Calculated properties

When the gas-phase dissociative electron attachment e⁻ + GaHEt2 → GaHEt⁻ + C2H5 is calculated with ωB97M-V//ωB97X-D3(BJ) (remark: not checked against measurements), the thermodynamic threshold (T = 0 K) is 1.90 eV.

When Zr-site Ge (Ge_Zr) in monoclinic ZrO2 (charge +1, spin 1/2, about C1 symmetry, nucleus: O with 4 Zr at 2.15 to 2.29 Å, 2.53 Å from the atom with the most spin) is calculated with HSE06 (remark: the sign means little, as η is near 1), the eQV_zz/h at the ¹⁷O nucleus is -0.59 MHz and the EFG asymmetry (Vxx − Vyy)/Vzz is 0.96.

We ran PBE0-D3(BJ)/SMD//B3LYP-D4 with no outer waters on the aqueous conversion of [MnF2(H2O)4] (octahedral, sextet) to [MnF2(H2O)2] (tetrahedral, sextet) (balanced by liquid water) (remark: not checked against measurements) and found that its ΔG° at 25 °C is -4.5 kJ mol⁻¹.

We ran HSE06 on r2SCAN+rVV10 geometries on a 5-layer stack of BN in Ab Ca Ab Ba Ac stacking (sites lettered from the bottom, anions in capitals) (remark: not checked against measurements) and found that its CBM at M vs. vacuum (top surface) is -0.902 eV, its wavefunction weight on layer 1 from the bottom at the conduction band edge Ec is 3 %, its wavefunction weight on layer 2 from the bottom at the conduction band edge Ec is 14 %, its wavefunction weight on layer 3 from the bottom at the conduction band edge Ec is 33 %, its wavefunction weight on layer 4 from the bottom at the conduction band edge Ec is 37 % and its wavefunction weight on layer 5 from the bottom at the conduction band edge Ec is 13 %.

We ran HSE06 on B3 AlAs and found that its direction-independent on-site spring constant k of arsenic is 11.3 eV/Å².

We ran RPBE//r2SCAN+rVV10 on the reaction Ge2H6(g) → Ge2H5* + H* (dissociative adsorption; Ge2H5 goes to the Ge atom and H to the Si atom) at the two atoms of one dimer (bare Si and bare Ge) on otherwise H-covered Si(001)-2×1 (2.36 nm² cell) (remark: not checked against measurements) and found that its adsorption energy of the reactant before it reacts (negative values mean binding) is 0.07 eV and its reaction energy from separated reactants to product is -1.45 eV.

When the etch step (*O)Si(CH3)3 + HCl(g) → *OH + SiCl(CH3)3(g) (HCl breaking the last Si-O back bond) on α-cristobalite SiO2(101) with 2.4 OSiMe3 and 2.4 OH per nm² (1.63 nm² cell) is calculated with transition-state theory on ωB97M-V//r2SCAN+rVV10 with a CCSD(T) cluster correction (remark: r2SCAN+rVV10 missed its lab check on barriers), the log10 of the rate per empty site in s⁻¹ for gas-phase reactant at 1 Torr crossing the barrier at 25 °C is -23.9, the log10 of the rate per empty site in s⁻¹ for gas-phase reactant at 1 Torr crossing the barrier at 250 °C is -12.7, the log10 of the rate per empty site in s⁻¹ for gas-phase reactant at 1 Torr crossing the barrier at 600 °C is -6.8, the log10 of the rate constant (s⁻¹) from the adsorbed state at 25 °C is -20.8, the log10 of the rate constant (s⁻¹) from the adsorbed state at 250 °C is -6.8 and the log10 of the rate constant (s⁻¹) from the adsorbed state at 600 °C is 0.6.

When a Zn atom (bonded to 4 O; 3.18 Å from the defect) at interstitial H (charge -1; as a hydroxyl; nearest metals Zn at 2.4 Å, In at 2.5 Å, Zn at 2.6 Å, In at 2.6 Å and Zn at 2.8 Å) in amorphous In-Zn-O with In:Zn = 1:3 is calculated with LAK on r2SCAN geometries (remark: such values missed their lab check; a learned potential made the glass; metals trap two of the electrons, and in HSE06 such forms are almost never as stable as charge +1; includes a lasting rearrangement of the glass), the ⁶⁷Zn quadrupolar coupling constant C_Q is 10.2 MHz.

We ran LDA on perovskite SrTiO3 ((110) film clamped to the lattice of CaRuO3, space group Imma, pseudocubic axes a ≤ b) (remark: the same calculation in r2SCAN+rVV10 missed its lab check; functionals disagree on whether it's polar; r2SCAN+rVV10 missed a lab check of how strain shifts anatase's soft mode; omits the quantum motion that keeps real SrTiO3 non-polar) and found that its soft-mode frequency along the a axis is 78 cm-1, its soft-mode frequency along the b axis is 77 cm-1, its c-axis soft-mode frequency is 157 cm-1, its fractional soft-mode contribution to ε_ion along a is 0.99, its soft-mode share of the b-axis lattice permittivity is 0.99 and its ratio of the soft-mode dielectric strength to the ionic permittivity along c is 0.73.

When a Ga atom (neighbours O at 1.82, 1.82, 1.85 and 1.91 Å; nearest metal In at 2.99 Å; 2.52 Å from the defect) at interstitial H (charge +1; as a hydroxyl; nearest metals Zn at 2.4 Å, Ga at 2.5 Å, Ga at 2.5 Å, In at 2.6 Å and In at 3.0 Å) in InGaZnO4 in a low-density amorphous state at 5.53 g/cm³ is calculated with LAK ΔSCF on r2SCAN geometries (remark: not checked against measurements; a learned potential made the glass; without the cell's charged background, about 0.2 eV higher per unit of positive charge), the core-electron binding energy shift ΔCEBE of Ga 2p from the Ga mean in the defect-free film is 0.72 eV.

We ran RPBE//rev-vdW-DF2 on CH3OH* → CH3* + OH* on Ni(111) (remark: not checked against measurements) and found that its reaction energy with each species adsorbed separately is -0.25 eV.

We ran CCSD(T)//ωB97X-D3(BJ) on the gas-phase dipolar dissociation e⁻ + AlCl2(OH2) → AlCl2⁻ + H2O⁺ + e⁻ (remark: not checked against measurements) and found that its thermodynamic threshold (T = 0 K) is 11.01 eV.

We ran a collision-limit estimate on PBE0-D3(BJ) with Lindemann falloff on the gas-phase reaction AlBr2Cl → AlBr2 + Cl (remark: not checked against measurements) and found that its log10 of the upper limit to the rate constant in s⁻¹ at 300 °C in 100 Pa of N2 is -28.0.

We ran one-shot HSE06 on r2SCAN+rVV10 orbitals and geometries on a free-standing (111) film of 5 cation layers cut from polar orthorhombic (Pca21) Hf0.5Zr0.5O2 (polar axis c, Hf and Zr in alternate planes, in-plane lattice relaxed, with areas as cut, with 1 × (OH⁻ added on the positive face and H⁺ added on the negative face) per 45 Å² cell) (remark: not checked against measurements) and found that its surface energy σ (mean of both faces, relative to the crystal and free H2O at 0 K) is 0.88 J/m^2, its energy above the monoclinic bulk (space group P21/c), with H2O referenced to the free molecule at 0 K is 315.4 meV per cation, its energy of the uncleaved crystal above the bulk monoclinic phase (space group P21/c) is 66.1 meV per cation and its adsorption energy ΔE_ads of H2O on the bare slab, normalized per pair of surface charges added (negative if stabilizing) is -2.134 eV.

When gaseous RhOBr2 (name: dibromooxorhodium) is calculated with B2GP-PLYP-D3(BJ)//ωB97X-D3(BJ), the relative electronic energy of the quartet state (doublet = 0) is 1.02 eV.

When GeH4 on TiN(111) with θ(O) = 1 ML in the next N lattice positions and θ(H) = 1/3 ML on top of the O (coverage 1.08 per nm², intact) is calculated with vdW-DF2 (remark: not checked against measurements; an idealized termination), the adsorption energy, defined as E(adsorbate/surface) − E(surface) − E(free adsorbate) is -0.31 eV.

We ran scalar-relativistic ωB97M-V on the isolated neutral V–Y diatomic system (lowest electronic state found, head-on collision, by centre-of-mass energy) (remark: not checked against measurements) and found that its internuclear separation at closest approach for E = 1 eV is 1.856 Å, its internuclear separation at closest approach for E = 3 eV is 1.704 Å, its internuclear separation at closest approach for E = 10 eV is 1.501 Å, its internuclear separation at closest approach for E = 30 eV is 1.288 Å, its internuclear separation at closest approach for E = 100 eV is 1.034 Å and its internuclear separation at closest approach for E = 300 eV is 0.806 Å.

When one Ne atom in phosphosilicate glass (P/Si molar ratio 0.125, simulated as Si32P4O74) is calculated with PBE0-D3(BJ) on r2SCAN+rVV10 geometries (remark: not checked against measurements; the glass is a bond-switching model), the median lowest-site insertion energy E_ins (5 cells, free-gas reference, negative = bound) is -0.08 eV.

We ran HSE06 on the complex formed by interstitial Fe and Ge at a substitutional site (Fe_i–Ge_Si) in Si-I (charge +1, spin 3/2, about Cs symmetry, nucleus: Si with 4 Si at 2.36 to 2.43 Å and 1 Fe at 2.68 Å, 2.68 Å from the atom with the most spin) and found that its net spin within the atom's Voronoi cell is 0.014 electrons, its l = 0 projected spin population in the atom's PAW sphere is 0.002 electrons and its p-orbital spin population in the atom's PAW sphere is 0.007 electrons.

We ran r2SCAN+rVV10//rev-vdW-DF2 on loss of one F atom from adsorbed SiFN(CH3)2 to the surface, forming SiN(CH3)2* and F*, on Si-terminated TiSi2 (C54) (111) (remark: not checked against measurements) and found that its reaction energy with each species adsorbed separately is 0.52 eV.

We ran r2SCAN on r2SCAN+rVV10 geometries on 2H-MoS2 (P63/mmc) with P on 1% of the S sites (3.7×10²⁰ cm⁻³) (bulk layered crystal, periodic array of neutral dopants, at the undoped r2SCAN+rVV10 lattice, no spin-orbit coupling) (remark: not checked against measurements) and found that its ΔE_VBM (doped minus undoped, host cores aligned) is 0.049 eV, its spectral weight retained by the valence band edge is 96 %, its projection of the VBM state onto P is 2.0 %, its ΔE_CBM (doped minus undoped, host cores aligned) is 0.013 eV, its spectral weight PKm(k) of the conduction band edge state is 99 % and its CBM weight on P is 0.1 %.

We ran ωB97X-D3(BJ) on the TS for the homogeneous vapor-phase exchange of ligands that converts GeCl4 and SiH2Cl2 into GeHCl3 and SiHCl3 (singlet path) and found that its magnitude of the imaginary vibrational frequency is 162 cm-1, its length of the additional Ge-Si bond between the two reactants is 3.02 Å, its Mayer bond order (MBO) of the additional Ge–Si bond linking the reactants is 0.14 and its Hirshfeld charge of the first reactant fragment is 0.05 e.

When Si (Fd-3m) doped with 1.85 at.% substitutional Te (9.2×10²⁰ cm⁻³) (periodic array of neutral dopants, at the undoped r2SCAN lattice, no spin-orbit coupling) is calculated with HSE06 on r2SCAN geometries (remark: not checked against measurements), the EF − EC is 0.377 eV.

We ran ωB97X-D3(BJ) on gaseous GaMe3(NHMe2)⁺ (doublet, cation of: (dimethylamine)trimethylgallium) and found that its maximum Hirshfeld spin population on a single CH3 ligand is 0.77 and its Hirshfeld spin population on the dimethylamine ligand is 0.01.

We ran scalar-relativistic r2SCAN on an isolated pair of neutral Si and In atoms (lowest electronic state found, positive if the In end is positive) and found that its net electric dipole at a pair distance of 1.2 Å is 0.23 D, its net electric dipole at a pair distance of 1.3 Å is 0.42 D, its net electric dipole at a pair distance of 1.4 Å is 0.63 D, its net electric dipole at a pair distance of 1.5 Å is 0.84 D, its net electric dipole at a pair distance of 1.6 Å is 1.06 D and its net electric dipole at a pair distance of 1.8 Å is 1.46 D.

When the gas-phase ion-pair formation e⁻ + HfCl(OMe)2 → Hf(OMe)2⁺ + Cl⁻ + e⁻ is calculated with PBE0-D3(BJ)//ωB97X-D3(BJ) (remark: not checked against measurements), the thermodynamic threshold (T = 0 K) is 7.72 eV.

We ran LC-ωPBE-D3(BJ)/SMD//B3LYP-D4 on the aqueous-phase scission of the Si-O linkage by HF in the Si(CH3)2(OH)-OH cluster representing a low-κ SiCOH dielectric (3 further explicit waters, etchant at 1 mol/L, an alternative to the lowest path found, direct path with no adduct) (remark: this method missed its lab check) and found that its ΔG‡ at 25 °C (maximum rise in G from the reactants or any prior minimum) is 98.3 kJ mol⁻¹.

When Lu3Ni8Al in #194 (r2SCAN structure) is calculated with PBEsol, the vF (Fermi-surface average) is 2.03 ×10⁵ m/s.

When a heterobilayer with GaSe-structured GaTe on top of polar α-In2Se3 (1×1 on 1×1 cells, the polar layer strained to fit, as the polar layer's dipole switches from away from GaSe-type GaTe to toward it) is calculated with rev-vdW-DF2 (remark: not checked against measurements), the energy change ΔE is 2.24 meV Å⁻², the change in the vacuum electrostatic potential offset V_top − V_bottom is 1.962 V and the change in the mean electrostatic potential at GaSe-type GaTe's atoms relative to the polar layer's is 0.876 V.

We ran r2SCAN on r2SCAN+rVV10 geometries on the reaction Si-H + H2O → Si-OH + H2 of one molecule with one Si-H bond in hydrogenated amorphous silicon, with 10% H (modelled as H12Si108) (at one 1.5 Å bond picked for a low transition state, with the attacked Si bonded to H at 1.50, Si at 2.32, Si at 2.37 and Si at 2.38 Å, and the leaving H to 1 Si) (remark: the same calculation in r2SCAN+rVV10 missed its lab check on reaction energies; a learned potential made the glass; some cells of the glass have a lower form) and found that its reaction energy ΔE (from the isolated molecule and bare glass, byproduct released as gas, negative if favorable) is -0.57 eV.

We ran RPBE on r2SCAN geometries on Al-site Fe (Fe_Al) in RuAl in #221 (remark: not checked against measurements) and found that its heat of solution of iron (references: bulk Fe and bulk Al) is 1.24 eV.

We ran PBEsol (partly with r2SCAN force constants) + T-matrix and Boltzmann transport on O-site N (N_O) in β-Ga2O3 in #12 (threefold (two tetrahedral Ga neighbors) O site, charge +1, N relaxed off the site, no free-carrier scattering, averaged over directions) (remark: the same calculation in r2SCAN missed its lab check on dopants that give free carriers; the defect's scattering is probably a little low) and found that its defect density threshold for 10% suppression of κph at T = 300 K is 9.2e+19 cm^-3.